Computed values

Ba2PtO4 (barium platinum oxide) (No. 142); DFT-HSE06; calculated least direct gap 1.13 eV; calculated band gap with spin-orbit coupling 1.15 eV; calculated least direct gap with spin-orbit coupling 1.15 eV
rutile MoO2; r2SCAN+U; plasma frequency 2.18 eV; rms Fermi velocity 4.70 ×10⁵ m/s; resistivity times mean free path 50.6 ×10⁻¹⁶ Ω m²; lowest plasma frequency 1.73 eV; highest plasma frequency 2.37 eV; resistivity times mean free path along best axis 44.4 ×10⁻¹⁶ Ω m²
Ca3Au7Ge4 (calcium gold germanide) (No. 44); DFT-r2SCAN; nearest neighbours (Au–Ge) 2.53 Å; nearest neighbours (Ge–Ge) 2.60 Å; nearest neighbours (Au–Au) 2.81 Å; nearest neighbours (Ca–Au) 3.05 Å
PmF3 (promethium fluoride) (No. 139); DFT-r2SCAN; electron density of states mass 0.55 m_e; effective density of conduction states at 300 K 1e+19 per cm³; distance to the next conduction band 0.96 eV; hole mass 8.2 m_e; hole density of states mass 11 m_e; effective density of valence states at 300 K 9e+20 per cm³
Ge1 Rb3 S3 (No. 12); r2SCAN+rVV10; elastic constant (C11) 46.4 GPa; elastic constant (C12) 11.7 GPa; elastic constant (C13) 16.5 GPa; elastic constant (C22) 36.8 GPa; elastic constant (C23) 15.6 GPa; elastic constant (C33) 42.0 GPa
Li3MnSbO6 (C2); r2SCAN+U; mean Bader charge (Li) 0.91 e; mean Bader charge (Mn) 1.98 e; mean Bader charge (Sb) 3.02 e; mean Bader charge (O) -1.29 e
NaReF8 (P4/nmm); DFT-r2SCAN; distance to the next valence band 0.06 eV
Mo3 Na2 O16 Te3 (No. 5); DFT-r2SCAN; elastic constant (C11) 55.4 GPa; elastic constant (C12) 25.0 GPa; elastic constant (C13) 27.6 GPa; elastic constant (C22) 60.5 GPa; elastic constant (C23) 17.6 GPa; elastic constant (C33) 58.7 GPa